When CsK3Zn2H8 [P-3m1] is calculated with r2SCAN meta-GGA, the electron density of states mass is 0.85 m_e, the effective density of conduction states at 300 K is 2e+19 per cm³, the distance to the next conduction band is 1.63 eV, the hole mass is 3.7 m_e, the hole density of states mass is 6.1 m_e and the effective density of valence states at 300 K is 3.8e+20 per cm³.